Calculated properties

We ran r2SCAN on an In atom (bonded to 5 O; 2.84 Å from the defect) at an O vacancy (charge +2; the missing O was bonded to 3 In and 1 Ga; nearest metals In at 2.0 Å, Ga at 2.2 Å, In at 2.4 Å, In at 2.8 Å and Zn at 3.5 Å) in low-density amorphous InGaZnO4 (4.75 g/cm³) (remark: not checked against measurements; a learned potential made the glass; without the cell's charged background, about 0.2 eV higher per unit of positive charge; with the core hole its sign may differ) and found that its initial-state contribution to the In 1s binding energy shift from the average over In atoms in the defect-free film is 0.52 eV and its In 1s BE shift (initial state only, same atom, defective minus pristine) is 0.01 eV.